Computed values

MACE-MPA-0 (machine-learned potential) run on orthorhombic ordered HfSi0.5Ge0.5 [Pmmm, orthorhombic] finished: lowest zone-center optical phonon frequency (negative if imaginary) = 44.57 cm⁻¹
r2SCAN run on ZrCl, free-standing 2D crystal, ε_biax = +0.8% in plane finished: lowest zone-center optical phonon frequency (negative if imaginary) = 93.62 cm⁻¹
PET-MAD-S 1.6 (machine-learned potential) run on In2PSb [R3m] finished: lowest zone-center optical phonon frequency (negative if imaginary) = 44.50 cm⁻¹
PBE run on BaTiO3 [Amm2], +3% uniaxial strain along [100] finished: lowest zone-center optical phonon frequency (negative if imaginary) = -239.8 cm⁻¹, mean electronic dielectric constant ε∞ = 5.854, static refractive index n(0) averaged over directions = 2.420; vs lab value: unstrained BaTiO3 (P4mm): electronic permittivity 5.76 (approximate, square of visible refractive index 2.4); unstrained BaTiO3 (orthorhombic, Amm2): refractive index 2.395 (at 589 nm, least principal value)